With DFT-r2SCAN, we obtain for tetragonal BaAc$_{9}$ON$_{8}$H (P4/m) a total magnetic moment per atom of 0.00 μB/atom. Calculations on a (021) slab of monoclinic Ir$_{7}$CuGe$_{8}$ (Pm) with RPBE yield an E$_{ad}$ of H using RPBE of -0.31 eV.